Simulation summary

hexagonal Sc4InC2As (P-6m2, #187) was studied in DFT (r2SCAN), where its reflectance at a wavelength of 450 nm equals 42 %, its reflectance at a wavelength of 550 nm equals 49 %, its reflectance at a wavelength of 633 nm equals 53 % and its reflectance at a wavelength of 650 nm equals 53 %.
Within DFT (r2SCAN), trigonal Cu4Zn3Al2 (P-3m1, #164) is found to have a reflectance at a wavelength of 450 nm of 67 %, a reflectance at a wavelength of 550 nm of 64 %, a reflectance at a wavelength of 633 nm of 61 % and a reflectance at a wavelength of 650 nm of 60 %.
orthorhombic MgAgAu (Cmcm, #63) was studied in DFT (r2SCAN), where its reflectance at a wavelength of 450 nm equals 67 %, its reflectance at a wavelength of 550 nm equals 79 %, its reflectance at a wavelength of 633 nm equals 82 % and its reflectance at a wavelength of 650 nm equals 82 %.
Within DFT (r2SCAN), BaHf3N4 (P63/mmc) is found to have a reflectance at a wavelength of 450 nm of 12 %, a reflectance at a wavelength of 550 nm of 30 %, a reflectance at a wavelength of 633 nm of 70 % and a reflectance at a wavelength of 650 nm of 72 %.
Within DFT (r2SCAN), tetragonal Ti2Co2Au (P4/mbm, #127) is found to have a reflectance at a wavelength of 450 nm of 58 %, a reflectance at a wavelength of 550 nm of 54 %, a reflectance at a wavelength of 633 nm of 54 % and a reflectance at a wavelength of 650 nm of 54 %.
Sc3Hf5As8 (R-3m) was studied in DFT (r2SCAN), where its reflectance at a wavelength of 450 nm equals 38 %, its reflectance at a wavelength of 550 nm equals 35 %, its reflectance at a wavelength of 633 nm equals 33 % and its reflectance at a wavelength of 650 nm equals 33 %.
Within DFT (r2SCAN), ScZr11 (P6/mmm) is found to have a reflectance at a wavelength of 450 nm of 58 %, a reflectance at a wavelength of 550 nm of 59 %, a reflectance at a wavelength of 633 nm of 60 % and a reflectance at a wavelength of 650 nm of 60 %.
Within DFT (r2SCAN), rhombohedral CuGa12Al6 (R-3, #148) is found to have a reflectance at a wavelength of 450 nm of 80 %, a reflectance at a wavelength of 550 nm of 80 %, a reflectance at a wavelength of 633 nm of 81 % and a reflectance at a wavelength of 650 nm of 82 %.
InGa (Pmmn) was studied in DFT (r2SCAN), where its reflectance at a wavelength of 450 nm equals 90 %, its reflectance at a wavelength of 550 nm equals 90 %, its reflectance at a wavelength of 633 nm equals 91 % and its reflectance at a wavelength of 650 nm equals 91 %.
Ag2SbTe3 (Immm) was studied in r2SCAN+rVV10, where its reflectance at a wavelength of 450 nm equals 64 %, its reflectance at a wavelength of 550 nm equals 60 %, its reflectance at a wavelength of 633 nm equals 58 % and its reflectance at a wavelength of 650 nm equals 58 %.
Within r2SCAN+rVV10, In7Sn2Bi3 (P2/m) is found to have a reflectance at a wavelength of 450 nm of 83 %, a reflectance at a wavelength of 550 nm of 82 %, a reflectance at a wavelength of 633 nm of 82 % and a reflectance at a wavelength of 650 nm of 82 %.
hexagonal Ni2Ge (P63/mmc, #194) was studied in DFT (r2SCAN), where its reflectance at a wavelength of 450 nm equals 37 %, its reflectance at a wavelength of 550 nm equals 47 %, its reflectance at a wavelength of 633 nm equals 50 % and its reflectance at a wavelength of 650 nm equals 50 %.
tetragonal Sr2Pd4In3Bi (P-4m2, #115) was studied in DFT (r2SCAN), where its reflectance at a wavelength of 450 nm equals 45 %, its reflectance at a wavelength of 550 nm equals 70 %, its reflectance at a wavelength of 633 nm equals 75 % and its reflectance at a wavelength of 650 nm equals 76 %.
Within DFT (r2SCAN), tetragonal ZrNiPd2 (P4/mmm, #123) is found to have a reflectance at a wavelength of 450 nm of 59 %, a reflectance at a wavelength of 550 nm of 64 %, a reflectance at a wavelength of 633 nm of 66 % and a reflectance at a wavelength of 650 nm of 65 %.
Within DFT (r2SCAN), tetragonal MgPt2 (I41/amd, #141) is found to have a reflectance at a wavelength of 450 nm of 56 %, a reflectance at a wavelength of 550 nm of 61 %, a reflectance at a wavelength of 633 nm of 66 % and a reflectance at a wavelength of 650 nm of 67 %.
Within DFT (r2SCAN), Fe2Rh3Pd (P4/mmm) is found to have a reflectance at a wavelength of 450 nm of 60 %, a reflectance at a wavelength of 550 nm of 61 %, a reflectance at a wavelength of 633 nm of 63 % and a reflectance at a wavelength of 650 nm of 63 %.
tetragonal YScAl2 (P4/mmm, #123) was studied in DFT (r2SCAN), where its reflectance at a wavelength of 450 nm equals 56 %, its reflectance at a wavelength of 550 nm equals 62 %, its reflectance at a wavelength of 633 nm equals 60 % and its reflectance at a wavelength of 650 nm equals 59 %.
Sc4Si3 (I-43d) was studied in DFT (r2SCAN), where its reflectance at a wavelength of 450 nm equals 45 %, its reflectance at a wavelength of 550 nm equals 48 %, its reflectance at a wavelength of 633 nm equals 49 % and its reflectance at a wavelength of 650 nm equals 50 %.
Within DFT (r2SCAN), orthorhombic NiRu2Ga3 (Cmmm, #65) is found to have a reflectance at a wavelength of 450 nm of 47 %, a reflectance at a wavelength of 550 nm of 49 %, a reflectance at a wavelength of 633 nm of 50 % and a reflectance at a wavelength of 650 nm of 50 %.
orthorhombic Sr2Ag3Ge (Pmm2, #25) was studied in DFT (r2SCAN), where its reflectance at a wavelength of 450 nm equals 54 %, its reflectance at a wavelength of 550 nm equals 50 %, its reflectance at a wavelength of 633 nm equals 43 % and its reflectance at a wavelength of 650 nm equals 43 %.
orthorhombic Y5Sn2Si2 (Cmce, #64) was studied in DFT (r2SCAN), where its reflectance at a wavelength of 450 nm equals 38 %, its reflectance at a wavelength of 550 nm equals 42 %, its reflectance at a wavelength of 633 nm equals 45 % and its reflectance at a wavelength of 650 nm equals 46 %.
Within r2SCAN+rVV10, ScBi (P63/mmc) is found to have a reflectance at a wavelength of 450 nm of 46 %, a reflectance at a wavelength of 550 nm of 45 %, a reflectance at a wavelength of 633 nm of 45 % and a reflectance at a wavelength of 650 nm of 45 %.
cubic CaCu3Co4O12 (Im-3, #204) was studied in r2SCAN+U, where its reflectance at a wavelength of 450 nm equals 33 %, its reflectance at a wavelength of 550 nm equals 37 %, its reflectance at a wavelength of 633 nm equals 32 % and its reflectance at a wavelength of 650 nm equals 32 %.
Within DFT (r2SCAN), orthorhombic CePd3In2 (Pnma, #62) is found to have a reflectance at a wavelength of 450 nm of 48 %, a reflectance at a wavelength of 550 nm of 47 %, a reflectance at a wavelength of 633 nm of 52 % and a reflectance at a wavelength of 650 nm of 53 %.